{"formula": "NaPtPS2O2", "sg": "Ima2", "xc": "r2SCAN+D3(BJ)-ATM", "static relative permittivity": 6}